Simulation summary

At the DD-PBE0 on HSE06 geometries level, a complex of an interstitial beryllium atom and manganese on the gallium site in wurtzite gallium(III) nitride (charge +2, spin 2, about Cs symmetry, nucleus: Ga with 4 N at 1.93 to 1.97 Å, 3.2 Å from the atom with the most spin, mean of 2 alike) shows a ⁶⁹Ga quadrupolar coupling constant CQ of 8.56 MHz and a spin density integrated over the atom's Voronoi cell of 0.010 electrons. At the r2SCAN on HSE06 geometries level, a complex of carbon on the oxygen site and carbon on the oxygen site in monoclinic gallia (charge +1, spin 1/2, on the O site with 3 Ga at a mean 1.91 Å and the O site with 3 Ga at a mean 1.91 Å, about Ci symmetry, nucleus: Ga with 5 O at 1.94 to 2.11 Å and 1 C at 2.13 Å, 2.13 Å from the atom with the most spin, mean of 2 alike) shows a ⁶⁹Ga quadrupolar coupling constant CQ of -7.96 MHz and a spin density integrated over the atom's Voronoi cell of 0.072 electrons.